Q: What does PBEsol give for polar orthorhombic (Pca21) HfO2 with La on 12.5% of the cation sites and Mo on 6.25% of the cation sites (stress-free, one quasi-random Hf26La4Mo2O64 cell) (remark: not checked against measurements)?
A: The tr(ε<sub>∞</sub>)/3 is 5.34.

Q: What does r2SCAN+rVV10 give for the reaction O-InMe2* + MeOH → O-InMe(OMe)* + CH4 (co-reactant's ligand exchange; following O-H* + InMe3 → O-InMe2* + CH4; the grafted In is bonded to one O and one OH of the surface) on hydroxylated α-cristobalite SiO<sub>2</sub>(101) (single silanols, 4.9 OH/nm²) (computational cell spanning 1.63 nm^2)?
A: The calculated thin-slab E<sub>g</sub> including surface states prior to reaction is 5.19 eV, the calculated energy gap of the thin slab including surface states at the reaction's saddle point is 5.32 eV and the calculated thin-slab band gap including surface states after the reaction and removal of any gaseous product is 4.95 eV.

Q: What does r2SCAN ΔSCF give for an O atom (neighbours Zn at 1.93 Å (which has 4 O), Zn at 1.98 Å (4 O), Zn at 1.99 Å (3 O), Zn at 2.23 Å (4 O); 3.94 Å from the defect) at an O vacancy (charge +2; the missing O was bonded to 4 Zn; nearest metals Zn at 2.0 Å, Zn at 2.2 Å, Zn at 2.6 Å, Zn at 2.9 Å and Zn at 3.3 Å) in amorphous Ga-Zn mixed oxide with a molar Ga-to-Zn ratio of 1:5 (remark: not checked against measurements; a learned potential made the glass; without the cell's charged background, about 0.2 eV higher per unit of positive charge)?
A: The O 1s binding energy relative to the average for oxygen in the defect-free film is 0.37 eV.

Q: What does r2SCAN give for interstitial H near the interface of SiO2 on relaxed Si0.25Ge0.75(001) (1.2 Å into the amorphous SiO2 from interface 2, bonded to 1 Ge at charge +1, bonded to 1 Si at charge -1) (remark: one site in one model; its rebonding leaves an atom further out short of a bond; its depth differs with its charge; the same calculation in HSE06 missed its lab check)?
A: The U_eff (q = 0) is -0.05 eV.

Q: What does r2SCAN on r2SCAN+rVV10 geometries give for the reaction Si-H + HCl → Si-Cl + H2 of one molecule with one Si-H bond in a-Si:H supercell of composition H<sub>12</sub>Si<sub>108</sub> (hydrogen atomic fraction 10%) (at one representative 1.5 Å bond, attacked Si with bond lengths Si–H 1.50 Å and Si–Si 2.33, 2.35 and 2.48 Å, leaving H bonded to 1 Si) (remark: the same calculation in r2SCAN+rVV10 missed its lab check on reaction energies; a learned potential made the glass; some cells of the glass have a lower form)?
A: The final-state energy relative to the free reactant molecule and pristine glass (by-product in the gas phase, negative if exoergic) is -0.28 eV.

Q: What does DLPNO-CCSD(T)/CBS//B3LYP-D4 plus ωB97M-V/SMD solvation give for the aqueous cleavage of the Si-P bond of Si(OH)3-PH2 (a cluster model of phosphorus-doped silicon) by F⁻ (3 additional explicit water molecules, 1 M etchant, associative mechanism) (remark: this method missed its lab check)?
A: The Δ‡G at 25 °C (greatest increase from the reactants or any preceding local minimum) is 38.5 kJ/mol and the decadic logarithm of the Eyring–Polanyi rate per bond in s⁻¹ at 25 °C with etchant at 1 mol dm⁻³ is 6.1.

Q: What does r2SCAN ΔSCF on r2SCAN+rVV10 geometries give for an F atom (in F5Mo; bonded to Mo; F-Mo 1.85 Å; one of 2 alike) of reacted MoF6 (split into F5MoO (with O from the slab, on Zn) and F (on Zn)) on pristine wurtzite ZnO(10-10) (surface coverage 0.75 nm⁻²) (remark: its lab check passed, but had no case like this; other products may be lower; less sure, as electrons probably drifted into a level that the hole pulls down)?
A: The binding energy E<sub>b</sub> of the fluorine 1s level with respect to the vacuum level of the surface without adsorbates (calibrated to one measured line) is 690.53 eV.

Q: What does r2SCAN+rVV10 give for the reaction Al-N + H2S → Al-SH + H-N of one molecule with one Al-N bond in AlN glass (at the bond with the most stable TS found) (remark: barely checked against measurements; a learned potential made the glass; probably about 0.2 eV too low, to judge by coupled cluster on molecules; the search is unsure in glasses with a metal; the molecule may have easier ways to react; the attacked bond doesn't fully break)?
A: The activation energy relative to the molecule's lowest-energy state next to the bond is 0.59 eV.

Q: What does PBEsol give for Pd-doped Σ19 (116)[1-10] symmetric tilt grain boundary in bcc Mo (areal solute density 1/0.61 nm⁻²) (remark: the same calculation in r2SCAN missed its lab check)?
A: The E<sub>seg</sub>,min (from a bulk Mo substitutional site, negative if bound) is -1.38 eV.

Task: estimate the r2SCAN+rVV10 result for the reaction BH3(g) + Cl* → BH2* + HCl(g) (exchange with a surface group; the two bonds swap partners) at a surface Ge atom next to Ge on Cl-covered Si(001)-2×1 (2.36 nm² cell).
Answer: interatomic distance of the newly created B-Ge bond in the reaction product 2.04 angstrom

Q: What does r2SCAN+rVV10 on r2SCAN geometries give for an extra Ga atom in amorphous Al3O3N (charge +3, Fermi level at mid-gap, mean over cells' lowest sites) (remark: not checked against measurements; a learned potential made the glass)?
A: The solution energy referenced to bulk Ga is 2.02 eV and the solution energy with a gas-phase Ga atom as reference is -1.01 eV.

Q: What does LC-ωPBE-D3(BJ)/SMD//B3LYP-D4 give for Si(OSiH<sub>3</sub>)<sub>2</sub>(CH<sub>3</sub>)–OSiH<sub>3</sub> + H<sub>3</sub>PO<sub>4</sub> (aqueous Si–O cleavage, low-k organosilicate cluster model) (3 additional explicit water molecules, 1 M etchant, associative mechanism) (remark: this method missed its lab check)?
A: The Gibbs free energy change for forming the intermediate adduct from the separated reactants at 25 °C is 75.9 kJ/mol.

Task: estimate the rev-vdW-DF2 result for an adlayer of Cp on Al/Cu-terminated θ-CuAl2(101) (periodic surface cell of 1.88 square nanometres) (remark: the surface itself rearranges).
Answer: work function for an areal density of 3.7 adsorbates per nm² 4.28 eV and average QTAIM (Bader) charge per adsorbate at 3.7 nm⁻² -0.66 e

Task: estimate the r2SCAN+rVV10 result for the reaction Zr-O + H2S → Zr-SH + H-O of one molecule with one Zr-O bond in ZrO<sub>2</sub> glass (at the saddle point of the reaction at a single typical 2.18 Å bond, target Zr 7-fold coordinated by O, leaving O 3-fold by Zr at 102° and 103° to the bond) (remark: a learned potential made the glass; other bonds change too; the attacked bond doesn't fully break; a higher saddle may lie on the way).
Answer: imaginary normal-mode frequency with the remainder of the glass matrix immobilized 504 cm^-1, leaving-group distance d(Zr–O_lg) at the attacked Zr 2.19 angstrom, internuclear distance r between the attacked zirconium and the sulfur of the attacking molecule 2.75 angstrom, distance between the S of the molecule and the transferred H 1.55 angstrom and distance between the leaving-group oxygen and the transferring hydrogen 1.28 angstrom

Task: estimate the PBEsol result for the band of the symmetric C-H stretch of CH3 bonded to Si (the higher in wavenumber of 2 such; 2 modes per cell) at the reacting site after the step SiMe3Cl → SiMe3* + Cl* on bare monoclinic HfO2(-111) (1.3 nm² cell) (remark: such values missed their lab check in r2SCAN+rVV10; the product may have lower forms).
Answer: intensity-weighted band center in the harmonic approximation 2942 cm^-1

Task: estimate the r2SCAN result for a B dopant on a Zn site in MgZn<sub>3</sub>Se<sub>4</sub> in P-43m, cubic (atomically ordered alloy).
Answer: d<sub>NN</sub>(B–Zn) at q = -1 2.04 angstrom and displacement of B from the lattice site in charge state -1 1.26 angstrom